DFT results

- (010) Sc3Hf4N8 surface (C2/m, monoclinic): r2SCAN surface energy per unit area 1.38 J/m^2
- (100) La4AlS3 surface (Pm-3m, cubic): PBEsol surface energy per unit area 0.69 J/m^2
- CsNdCuTe3 (R3m), (01-12) surface: r2SCAN+rVV10 surface energy per unit area 0.25 J/m^2
- (113) Nb6IrSi surface (Pmna, orthorhombic): r2SCAN surface energy per unit area 2.47 J/m^2
- (11-22) W2ReC3 surface (P-62c, hexagonal): PBEsol surface energy per unit area 4.03 J/m^2
- (111) Co9Al7 surface (Pm-3m, cubic): r2SCAN surface energy per unit area 2.58 J/m^2
- (100) Pt2Si surface (Fm-3m, cubic): r2SCAN surface energy per unit area 1.47 J/m^2
- (210) KNa9In2O8 surface (Pnma, orthorhombic): r2SCAN surface energy per unit area 0.72 J/m^2
- (001) Ba5Pd4S surface (P-4m2, tetragonal): r2SCAN surface energy per unit area 0.34 J/m^2
- (0001) Li3YSb2 surface (P-3m1, trigonal), alternative termination: r2SCAN+rVV10 surface energy per unit area 0.78 J/m^2
- (10-17) KYTe2 surface (R-3m, rhombohedral): r2SCAN surface energy per unit area 0.35 J/m^2
- (0001) Nd3ON2 surface (P-3m1, trigonal): r2SCAN surface energy per unit area 1.02 J/m^2